DFT results

| Crystal | Symmetry | Case | Functional | Result |
|---|---|---|---|---|
| YbMoO4Cl | P-1, no. 2 | - | HSE06 | electronic part of the relative permittivity (εel) 3.44; refractive index 1.85; Δn 0.071; sub-bandgap reflectance 0.089; electronic part of the polarisability (αel) 12.7 Å³ per formula unit |
| BaGaAlSe4 | P4/nbm, no. 125 | valence-band holes | r2SCAN + SOC | thermopower S with 1e+18 carriers/cm³ at room temperature 522 uV/K; thermopower S with 1e+19 carriers/cm³ at room temperature 331 uV/K; thermopower S with 1e+20 carriers/cm³ at room temperature 175 uV/K; thermopower S with 1e+21 carriers/cm³ at room temperature 60 uV/K |